First-principles data

Compound & Space group & System & Method & Result & measured \\
\hline
Cs$_2$Pb$_2$S$_2$Se & C2/m, #12 & - & DFT-HSE06 & theoretical least direct gap 1.48 eV; theoretical band gap with spin-orbit coupling 1.22 eV; theoretical least direct gap with spin-orbit coupling 1.27 eV & - \\
delafossite CuInO2 & R-3m & - & GW (G0W0 from r2SCAN) & theoretical least direct gap 2.56 eV; theoretical band gap with spin-orbit coupling 1.77 eV; theoretical least direct gap with spin-orbit coupling 2.52 eV & - \\
ClCsO$_3$U & P2$_1$/m, #11 & - & GW (G0W0 from r2SCAN) & theoretical least direct gap 4.06 eV; theoretical band gap with spin-orbit coupling 3.61 eV; theoretical least direct gap with spin-orbit coupling 3.61 eV & - \\
Li$_2$MgPaS$_4$ & I$\bar{4}$m2, #119 & - & DFT-r2SCAN & theoretical least direct gap 0.49 eV & - \\
delafossite CuFeO$_2$ & R$\bar{3}$m, #166 & - & HSE06+D3 & theoretical least direct gap 1.82 eV & - \\
KV2O4(IO3)3 & Ima2 & on the r2SCAN structure & evGW0 & theoretical least direct gap 3.53 eV & - \\
CaFe2O4-type CaCo$_2$O$_4$ & - & - & GW (G0W0 from r2SCAN) & theoretical least direct gap 2.11 eV & - \\
Np$_2$O$_7$Tl$_3$ & P$\bar{1}$, #2 & - & DFT-r2SCAN & theoretical least direct gap 1.17 eV & - \\
InMgO$_4$Rh & P4$_1$22, #91 & - & GW (G0W0 from r2SCAN) & theoretical least direct gap 2.75 eV; theoretical band gap with spin-orbit coupling 2.56 eV; theoretical least direct gap with spin-orbit coupling 2.75 eV & - \\
double perovskite GeLa$_2$MgO$_6$ & - & - & GW (G0W0 from r2SCAN) & theoretical least direct gap 6.71 eV; theoretical band gap with spin-orbit coupling 6.58 eV; theoretical least direct gap with spin-orbit coupling 6.69 eV & - \\
BC$_4$CuN$_4$ & P$\bar{4}$3m, #215 & - & GW (G0W0 from r2SCAN) & theoretical least direct gap 5.72 eV; quasiparticle weight at valence top 0.65; quasiparticle weight at conduction bottom 0.77; theoretical band gap with spin-orbit coupling 5.54 eV; theoretical least direct gap with spin-orbit coupling 5.64 eV & - \\
MnP4 & Cc & - & GW (G0W0 from r2SCAN) & theoretical least direct gap 0.90 eV; quasiparticle weight at valence top 0.70; quasiparticle weight at conduction bottom 0.71 & MnP4 (monoclinic 8-layer (8L), C2/c): band gap 0.28 eV (single crystal, thermal gap, twice the resistivity activation energy, resistivity vs temperature) \\
GaHf$_2$Ni$_2$Sb & I$\bar{4}$2d, #122 & - & GW (G0W0 from r2SCAN) & theoretical least direct gap 0.68 eV; theoretical band gap with spin-orbit coupling 0.62 eV; theoretical least direct gap with spin-orbit coupling 0.62 eV & - \\
tetragonal PbTiO3 & P4mm & on the r2SCAN structure & G0W0 from r2SCAN, plus r2SCAN's shift by spin-orbit coupling & theoretical least direct gap 4.04 eV & - \\
Cl$_8$Fe$_2$Os & P$\bar{1}$, #2 & - & DFT-HSE06 & theoretical least direct gap 1.31 eV & - \\
Ba$_3$IrO$_9$RuZn & P$\bar{3}$m1, #164 & - & DFT-HSE06 & theoretical least direct gap 1.34 eV & - \\